First-principles data

We ran r2SCAN+rVV10 on CuNbF6 (R-3) and found that its bulk modulus is 29 GPa. When Li2PdGa (#216) is calculated with r2SCAN+rVV10, the net magnetic moment is 0.00 μB per atom. When Sr2OTe (#129) is calculated with HSE, the computed least direct gap is 2.84 eV, the density is 4.87 g/cm³ and the energy above competing phases is 0 meV/atom. When Mn4Fe2Ga3 (I4/mmm) is calculated with r²SCAN, the volume is 13.6 Å³ per atom. We ran r²SCAN on TaFeB3 (Cmcm) and found that its largest atomic moment is 1.70 μB, its magnetisation is 0.00 T, its size of the spin polarisation at Fermi level is 0.00 % and its lead of parallel spins over the best other order is -61 meV per magnetic atom. When AlSnO3 (P-31m) is calculated with r²SCAN, the net magnetic moment is 0.00 μB per atom. When Cs3Li2Cl5 (#44) is calculated with r2SCAN+rVV10, the formation energy is -2.26 eV per atom. When the (120) surface of Zn5In2Te8 (P2) is calculated with r2SCAN+rVV10 (remark: may be polar), the surface energy is 0.48 J/m². When Mg6GeO8 (#225) is calculated with HSE, the net magnetic moment is 0.00 μB per atom. We ran r2SCAN+rVV10 on NaZnAs (P4/nmm) and found that its density is 4.55 g/cm³, its energy above competing phases is -105 meV/atom and its cohesive energy is 2.49 eV/atom. When MgHgSi2P4 (#82) is calculated with HSE06, with r2SCAN's spin-orbit correction, the computed band gap in the cell is 2.19 eV. We ran r²SCAN on an YGa3N4(010) slab (#8) and found that its ionization potential is 4.37 eV.